Simulation summary

monoclinic Fe$_{2}$Zr$_{2}$Hf$_{3}$ (space group C2/m)
functional: r²SCAN
nearest neighbours (Hf–Fe): 2.58 Å
nearest neighbours (Zr–Fe): 2.60 Å

hexagonal Au$_{7}$Mg$_{12}$Ba$_{2}$ (space group P$\bar{6}$)
functional: r²SCAN
nearest neighbours (Mg–Au): 2.66 Å
nearest neighbours (Ba–Au): 3.47 Å

orthorhombic Ir$_{5}$Sr$_{2}$B$_{4}$ (space group Fmmm)
functional: r²SCAN
nearest neighbours (Ir–B): 2.14 Å
nearest neighbours (Sr–B): 3.05 Å

monoclinic CuBaBS$_{3}$ (space group C2/m)
functional: r²SCAN
nearest neighbours (B–S): 1.79 Å
nearest neighbours (Cu–S): 2.15 Å
nearest neighbours (Ba–S): 3.22 Å

hexagonal In$_{2}$Pd$_{4}$LaCa (space group P$\bar{6}$m2)
functional: r²SCAN
nearest neighbours (Pd–In): 2.75 Å
nearest neighbours (Ca–Pd): 3.00 Å
nearest neighbours (La–Pd): 3.04 Å

triclinic Mo$_{4}$Nb$_{2}$Ti$_{5}$ (space group P$\bar{1}$)
functional: r²SCAN
nearest neighbours (Ti–Mo): 2.53 Å
nearest neighbours (Nb–Mo): 2.67 Å

cubic CrSr$_{2}$SbO$_{6}$
functional: r²SCAN+U
nearest neighbours (Sb–O): 1.96 Å
nearest neighbours (Cr–O): 1.98 Å
nearest neighbours (Sr–O): 2.79 Å

TlPbIn2Br6 (space group R3)
functional: r²SCAN+rVV10
nearest neighbours (In–Br): 2.87 Å
nearest neighbours (Pb–Br): 3.03 Å
nearest neighbours (Tl–Br): 3.26 Å